With PBEsol, we obtain for O diffusion along the Σ27 (115)[1-10] symmetric tilt grain boundary in fcc Cu (remark: the same calculation in r2SCAN missed its lab check) an energy of O in the substitutional position above its ground-state configuration there of 0.58 eV and a relative stability of the O interstitial (energy above the lowest-energy O state there) of 0.00 eV. Calculations on O diffusion along the Σ9 (221)[1-10] symmetric tilt grain boundary in bcc W with r2SCAN (remark: this method missed its lab check) yield an energy of O in the substitutional position above its ground-state configuration there of 0.69 eV and a relative stability of the O interstitial (energy above the lowest-energy O state there) of 0.00 eV.